* CaFeSn3 [I4mm], (100) surface, 7.1 Å film: DFT-HSE06 (remark: doubtful: the cells may differ in a second way, such as a distortion that only some of them made, so their differences needn't come from the stated change) maximum site-projected spin moment 2.961 Bohr magnetons
* ZrMoO4 [I41/amd], (110) surface, 8.8 Å film: DFT-PBEsol maximum site-projected spin moment 1.355 Bohr magnetons